HSE predicts that ordered PbS0.75Se0.25 (1 0 0) (space group Pmmn) (thickness t = 8.4 Å) has an E_vac − E_CBM of 3.09 eV.
rVV10 gives Sb2STe2 (space group P2/m) (remark: doubtful: it includes the strain energy of another functional's geometry) an E_form of -0.12 eV/atom.
r²SCAN predicts that a (0 1 0) slab of MnB4 (manganese tetraboride) (space group Pnnm) (thickness t = 16.0 Å) (remark: doubtful) has a magnetic moment per atom of 0.19 μB/atom.
r²SCAN predicts that Ti substituting for Zr in ZrTaCo4 (space group F-43m) (1 in 4) has a DOS within ~0.4 eV of EF of 1.062 states/eV per atom, an electron spin polarization in an energy window around EF of 0.54 %, a total spin magnetic moment of the cell of 20.09 μB and a largest atomic spin magnetic moment of 1.548 μB.
optB88-vdW predicts that neutral magnesium on the silver site in BaMg6Ag2 (space group P4/mmm) (36-atom simulation cell) has a DOS within ~0.4 eV of EF of 0.514 states/eV per atom.
BLYP predicts that W2Pt4Ni3 (1 0 0) (space group C2/m) (thickness t = 8.1 Å) has a DOS within ~0.2 eV of EF of 0.891 states/eV per atom.
DFT-LDA predicts that niobium replacing cobalt in CsCl-type cobalt monosilicide (dopant: Nb, 25%) has a DOS within ~0.4 eV of EF of 0.563 states/eV per atom.
r2SCAN+rVV10 predicts that cobalt replacing copper in SrCuO2 (space group Cmcm) (1-in-8 replacement) has a largest atomic spin magnetic moment of 2.018 μB.